At the RPBE//r²SCAN+rVV10 level, the reaction SiH2Cl* → SiH* + HCl(g) (elimination from an adsorbed fragment; the group's Cl leaves with one of its own H atoms) at two bonded surface atoms (Ge-SiH2Cl and Ge-H) on otherwise H-covered Ge(110) (1.36 nm² cell) (remark: not checked against measurements) shows a reaction energy (to the separated products) of 2.19 eV, a reaction energy (to the adsorbed products, before desorption) of 2.10 eV and a desorption energy of the gaseous product of 0.09 eV.
At the rev-vdW-DF2 level, the reaction CH3NCH* + O* → CH3NC* + OH* on Mo(111) (remark: not checked against measurements) shows a reaction energy (each species adsorbed separately) of 0.23 eV.